DFT results

With PET-OMAD-S (machine-learned potential), we obtain for BaP4 in P21/c (remark: doubtful: it relaxed to a cell whose proportions differ from the given one's by over 8%) a bulk modulus B of 36 GPa. Calculations on CsCa4P2As in P4/mmm with MACE-MPA-0 (machine-learned potential) yield a bulk modulus B of 21 GPa. Calculations on Ga4PAsSb2 in Amm2 with GGA-PBEsol yield a bulk modulus B of 61 GPa. Calculations on CaYCdAg in F-43m with GGA-PBEsol yield a bulk modulus B of 54 GPa.